According to HSE06 + SOC, p-type transport in Ag₂S in Cmcm has a (PF/τ)_max (300 K) of 31 ×10¹⁰ W/(m K² s), a (PF/τ)_max (600 K) of 78 ×10¹⁰ W/(m K² s) and a (PF/τ)_max (900 K) of 110 ×10¹⁰ W/(m K² s). According to r²SCAN+U, PbCo₂(HPO₃)₃ in Cm has an average on-site IFC (Pb) of 78 N/m, an average on-site IFC (Co) of 168 N/m, an average on-site IFC (H) of 162 N/m, an average on-site IFC (P) of 956 N/m and an average on-site IFC (O) of 322 N/m. According to r²SCAN + SOC, beta-LiAl (remark: The undoped crystal's own electrons and holes change the coefficient by 10 μV/K or more up to 10²⁰ per cm³ at 300 K, up to 10²¹ at 600 K and up to 10²¹ at 900 K, and the second set's often at heavier doping and lower temperature too. Those values, of which some even have their sign reversed, hang on the overlap, and on giving electrons and holes the same relaxation time. r2SCAN can close a real gap. HSE06 gives these bands no gap) has a σ/τ (undoped, 300 K) of 140 ×10¹⁸ per Ω m s, a σ/τ (undoped, 600 K) of 140 ×10¹⁸ per Ω m s and a σ/τ (undoped, 900 K) of 160 ×10¹⁸ per Ω m s. According to r²SCAN+rVV10 and r²SCAN, Sr5Se7 in P-1 has a frequency of the most intense IR-active phonon of 167 1/cm, an IR intensity of the most intense mode of 284 km/mol, a total IR intensity of 1898 km/mol and a highest polar longitudinal optical phonon frequency of 257 1/cm. At the r²SCAN + SOC level, AuPS4 in P-1 (remark: The undoped crystal's own electrons and holes change the coefficient by 10 μV/K or more up to 10¹⁸ per cm³ at 900 K, and the second set's often at heavier doping and lower temperature too. Those values hang on the gap, and on giving electrons and holes the same relaxation time. r2SCAN usually makes a gap too narrow. HSE06 gives these bands a gap of 1.90 eV) shows an intrinsic σ/τ along the most conductive axis at 600 K of 0.00010 ×10¹⁸ per Ω m s, an intrinsic σ/τ along the most conductive axis at 900 K of 0.0079 ×10¹⁸ per Ω m s, an undoped electrical conductivity over relaxation time along the second principal axis at 600 K of 5.6e-05 ×10¹⁸ per Ω m s, an undoped electrical conductivity over relaxation time along the second principal axis at 900 K of 0.0045 ×10¹⁸ per Ω m s, a relaxation-time-normalized conductivity at 600 K (undoped, third-highest principal value) of 2.4e-05 ×10¹⁸ per Ω m s and a relaxation-time-normalized conductivity at 900 K (undoped, third-highest principal value) of 0.0021 ×10¹⁸ per Ω m s. According to r²SCAN+rVV10, SrCaTeSe in R3m (at 600 K) has a phonon frequency below which 50% of the heat is carried of 57 1/cm and a phonon frequency below which 90% of the heat is carried of 110 1/cm. At the hybrid DFT (HSE06) level, the inner-shell 3d5/2 electrons of Ge atoms in ordered Sn₀.₇₅Ge₀.₂₅Te in R3m shows a VBM-referenced binding energy (BE) of 29.62 eV. According to r²SCAN+rVV10, Na3Mg2UTe6 in C2/m has a vibrational free energy at 50 K of 20 meV atom⁻¹, a vibrational free energy at 100 K of 14 meV atom⁻¹, a vibrational free energy at 200 K of -14 meV atom⁻¹, a vibrational free energy at 298 K of -53 meV atom⁻¹, a vibrational free energy at 600 K of -216 meV atom⁻¹ and a vibrational free energy at 1000 K of -493 meV atom⁻¹. According to HSE06 + SOC, p-type transport in LiN₃·H₂O in P6₃/mcm has a thermopower at 300 K for a doping level of 1e+18 cm⁻³ of 591 uV/K, a thermopower at 300 K for a doping level of 1e+19 cm⁻³ of 394 uV/K, a thermopower at 300 K for a doping level of 1e+20 cm⁻³ of 202 uV/K and a thermopower at 300 K for a doping level of 1e+21 cm⁻³ of 49 uV/K. At the DFT (r2SCAN) level, CuGa₃P₂Se₂ in P-4m2 shows a largest linear electro-optic coefficient of 2.85 pm/V, a largest EO figure of merit n³r of 82.2 pm/V and a maximum electro-optic figure of merit n³r/ε (ε along the field) of 7.10 pm/V. At the DFT (r2SCAN) level, AgBiF₄ in P4/mmm shows a shortest Bi–F distance of 2.38 angstrom and a shortest Ag–F distance of 2.54 angstrom. At the r²SCAN+rVV10 level, ordered Hg₀.₇₅Zn₀.₂₅S in P-43m (remark: without LO-TO splitting) shows a top zone-centre optical mode of 300 1/cm.